Simulation summary

At the transition-state theory on rev-vdW-DF2//r2SCAN+rVV10 level, the reaction [C7H18NO2Si]* + Ru(tmm)(CO)3 → [C7H18NO2Si]Ru(tmm)(CO)2* + CO (Ru(tmm)(CO)3 = tricarbonyl(trimethylenemethane)ruthenium) at a full inhibitor layer of (3-aminopropyl)triethoxysilane (bound by APTES + H* → SiC7H18NO2* + C2H6O; 1.4 per nm²), less one molecule per cell, on a-SiO<sub>2</sub> (4.1 OH/nm²) (1.45 nm² cell, gas at 10 Pa) (remark: not checked against measurements; an unconfirmed saddle; one patch of a glass that a learned potential made; the slab has a lower form; with estimated vibrations) shows a log10[k(250 °C)/s⁻¹] for the adsorbed precursor state reacting of -10.1. According to transition-state theory on HSE06-D3(BJ)//r2SCAN+rVV10, the reaction N-H* + Hf(NMe2)4 → N-Hf(NMe2)3* + HNMe2 (Hf(NMe2)4 = tetrakis(dimethylamido)hafnium) at a full inhibitor layer of (dimethylamino)trimethylsilane (bound by SiMe3(NMe2) + H* → SiC3H9* + C2H7N; 2.0 per nm²) on β-Si<sub>3</sub>N<sub>4</sub>(0001) slab carrying 6.0 OH and 6.0 NH surface groups per nm² (1.50 nm² cell, gas at 10 Pa) (remark: not checked against measurements; from a constrained structure, not a true saddle; the slab has a lower form; with estimated vibrations) has a log10[k(250 °C)/s⁻¹] for the adsorbed precursor state reacting of -44.1. According to transition-state theory on optB88-vdW//r2SCAN+rVV10, the reaction C3H9Si* + H2 → C3H10Si + H* at a full inhibitor layer of (dimethylamino)trimethylsilane (bound by SiMe3(NMe2) + H* → SiC3H9* + C2H7N; 2.7 per nm²) on a-Al<sub>2</sub>O<sub>3</sub> (7.2 OH/nm²) (1.11 nm² cell, gas at 10 Pa) (remark: r2SCAN+rVV10 missed its lab check on layers' densities and losses; one patch of a glass that a learned potential made; the slab has a lower form; with estimated vibrations) has a log10[k(250 °C)/s⁻¹] for the adsorbed precursor state reacting of -13.9. According to transition-state theory on rev-vdW-DF2//r2SCAN+rVV10, the reaction Mo(CO)6 → Mo(CO)5* + CO* at a full inhibitor layer of bis(dimethylamino)dimethylsilane (bound by SiMe2(NMe2)2 → SiC4H12N* + C2H6N*; 1.3 per nm²), less one molecule per cell, on clean W(110) (1.48 nm² cell, gas at 10 Pa) (remark: not checked against measurements; an unconfirmed saddle; with estimated vibrations) has a log10[k(250 °C)/s⁻¹] for the adsorbed precursor state reacting of 12.2.